{"formula": "atomic N adsorbed on Ir(111), with a quarter layer of O in fcc hollows (2×2)", "case": "coverage of 0.98 × 10¹⁴ cm⁻²", "xc": "RPBE", "shortest bond from adsorbate N to surface Ir [Å]": 1.93}